Calculated properties

Experimentally, unstrained SiC (4H, P63mc) has a band gap of 3.26 eV (below 5 K). 4H-SiC (under biaxial strain of +1.5% in the (0001) plane) was studied in HSE06@PBE, where its computed band gap Eg equals 3.1 eV.
Within PBE+D3(BJ), trigonal ordered W0.5Mo0.5SSe [No. 156] (under biaxial strain of +1% in the (0001) plane) is found to have a volume per atom of 19 Å³ per atom.
Within PW91, trigonal Si3CGe2 [No. 156] is found to have a volume per atom of 18 Å³ per atom.
Within rev-vdW-DF2, trigonal GeBi4Te7 [No. 164] (pressure: 1 GPa) is found to have a volume change of -2.590 %.